* Pb5SSe3Te (space group Cm), (010) surface, slab thickness = 4.3 Å: DFT-PBEsol calculated smallest direct gap 1.368 eV
* MgPb2S2Se (space group P-3m1): hybrid DFT (HSE06) calculated smallest direct gap 1.324 eV, hole mass (harmonic mean over directions) 0.248 m_e